Simulation summary

According to r²SCAN+rVV10, an inhibitor layer of aniline (bound by aniline → C6H6N* + ½ H2) on bare cubic TaN(100), distorted (1.54 nm² cell, 0.6 molecules per nm²) (remark: its electronic state is in doubt) has a mean N-Ta bond length to the surface of 2.26 Å, a mean C-Ta bond length to the surface of 2.21 Å, an average Bader charge on each molecule's largest adsorbed fragment of -0.55 e and a Δμ per cell vs. the uninhibited surface (positive for positive end outward) of 0.21 e Å.